Computed values

Q: What does EAM (force field) give for Au7Cu (space group C2/m, #12) (+2% biaxial strain in the (100) plane)?
A: The energy relative to the unstrained cell is 5.297 meV/atom and the mean in-plane stress, positive in tension is 2.730 GPa.

Task: estimate the DFT (LDA) result for Zn5S4Te (space group I-4m2, #119) (-3% biaxial strain in the (001) plane).
Answer: energy relative to the unstrained cell 11.88 meV/atom and mean in-plane stress, positive in tension -3.105 GPa

Q: What does MACE-MPA-0 (machine-learned potential) give for Zn2As2O7 (space group C2/m, #12) (+2.4% biaxial strain in the (010) plane, other dimensions held)?
A: The energy relative to the unstrained cell is 10.39 meV/atom and the mean in-plane stress, positive in tension is 5.207 GPa.

Q: What does DFT-PBEsol give for cubic BaTiO3 (space group Pm-3m) (+1.5% biaxial strain in the (110) plane, other dimensions held)?
A: The energy relative to the unstrained cell is 7.014 meV/atom and the mean in-plane stress, positive in tension is 6.066 GPa.

Task: estimate the PET-OMAD-S (machine-learned potential) result for Nb6As5P (space group C2, #5) (+3% biaxial strain in the (001) plane).
Answer: energy relative to the unstrained cell 30.11 meV/atom and mean in-plane stress, positive in tension 8.986 GPa

Q: What does PET-OMat-S+D3(BJ) (machine-learned potential) give for Ga4Se3S (space group P3m1, #156) (-2% biaxial strain in the (0001) plane)?
A: The energy relative to the unstrained cell is 7.600 meV/atom and the mean in-plane stress, positive in tension is -2.680 GPa.

Q: What does DFT (LDA) give for AgCrSeTe (space group R3m, #160) (+3% biaxial strain in the (0001) plane, other dimensions held) (remark: doubtful: it includes the strain energy of another functional's geometry)?
A: The energy relative to the unstrained cell is 35.39 meV/atom.

Q: What does PET-MAD-S 1.6 (machine-learned potential) give for α-Ti (space group P63/mmc) (+2.4% biaxial strain in the (0001) plane, other dimensions held)?
A: The energy relative to the unstrained cell is 15.19 meV/atom and the mean in-plane stress, positive in tension is 5.695 GPa.

Q: What does DFT-PBEsol give for hexagonal CdS (-1% biaxial strain in the (0001) plane)?
A: The energy relative to the unstrained cell is 1.725 meV/atom and the mean in-plane stress, positive in tension is -0.975 GPa.

Q: What does DFT-r2SCAN give for Na2BiSbO6 (space group R3, #146) (-0.5% biaxial strain in the (0001) plane)?
A: The energy relative to the unstrained cell is 0.630 meV/atom and the mean in-plane stress, positive in tension is -1.345 GPa.

Q: What does PET-MAD-S 1.6 (machine-learned potential) give for Hf2ZrTiO8 (space group Pm) (-0.8% uniaxial strain along [010])?
A: The energy relative to the unstrained cell is 0.482 meV/atom and the uniaxial stress, positive in tension is -1.699 GPa.

Q: What does DFT-PBE give for Ta3Nb4Ru7 (space group P4mm, #99) (+2.25% biaxial strain in the (001) plane, other dimensions held) (remark: doubtful)?
A: The energy relative to the unstrained cell is 22.96 meV/atom.

Task: estimate the GFN1-xTB (tight binding) result for B2NAs (space group P-4m2, #115) (-1.5% uniaxial strain along [001]).
Answer: energy relative to the unstrained cell 2.286 meV/atom and uniaxial stress, positive in tension -5.071 GPa

Task: estimate the rigid-ion Morse (force field) result for SrCaTi2O6 (space group I-42m, #121) (+1% uniaxial strain along [110], other dimensions held).
Answer: energy relative to the unstrained cell 0.925 meV/atom and uniaxial stress, positive in tension 2.482 GPa

Q: What does DFT-PBEsol give for GeSi2N4 (space group Pm, #6) (-3% biaxial strain in the (100) plane)?
A: The energy relative to the unstrained cell is 26.88 meV/atom and the mean in-plane stress, positive in tension is -13.27 GPa.

Q: What does MACE-MPA-0 (machine-learned potential) give for W2Mo2Ge3Si5 (space group Pm) (+1% uniaxial strain along [010])?
A: The energy relative to the unstrained cell is 2.009 meV/atom and the uniaxial stress, positive in tension is 4.518 GPa.

Task: estimate the PET-OMat-S (machine-learned potential) result for K2MoCl3Br3 (space group R3m, #160) (-1.5% uniaxial strain along [0001]).
Answer: energy relative to the unstrained cell 0.401 meV/atom and uniaxial stress, positive in tension -0.272 GPa

Task: estimate the MACE-MPA-0 (machine-learned potential) result for GeSi3O8 (space group C2, #5) (+1% biaxial strain in the (001) plane).
Answer: energy relative to the unstrained cell 0.555 meV/atom and mean in-plane stress, positive in tension 0.564 GPa

Task: estimate the PET-MAD-S 1.6 (machine-learned potential) result for HfWO5 (space group Pmn21) (+0.5% biaxial strain in the (010) plane).
Answer: energy relative to the unstrained cell 0.785 meV/atom and mean in-plane stress, positive in tension 1.699 GPa

Q: What does RPBE give for rock-salt MgS (-0.5% uniaxial strain along [001])?
A: The energy relative to the unstrained cell is 0.202 meV/atom and the uniaxial stress, positive in tension is -0.574 GPa.

Task: estimate the DFT-PBE result for Co2SSb2O (space group Pm, #6) (+0.75% biaxial strain in the (010) plane).
Answer: energy relative to the unstrained cell 1.091 meV/atom and mean in-plane stress, positive in tension 1.500 GPa

Task: estimate the DFT (LDA) result for orthorhombic FeS2 (+1% biaxial strain in the (001) plane).
Answer: energy relative to the unstrained cell 2.976 meV/atom and mean in-plane stress, positive in tension 3.837 GPa

Q: What does SevenNet-0 (machine-learned potential) give for LiNiP2O7 (space group C2, #5) (+1.6% biaxial strain in the (100) plane, other dimensions held)?
A: The energy relative to the unstrained cell is 2.623 meV/atom and the mean in-plane stress, positive in tension is 2.332 GPa.

Task: estimate the PET-OMat-S (machine-learned potential) result for HfTi4N5 (space group I4/m) (-1.6% uniaxial strain along [100]).
Answer: energy relative to the unstrained cell 3.484 meV/atom and uniaxial stress, positive in tension -7.023 GPa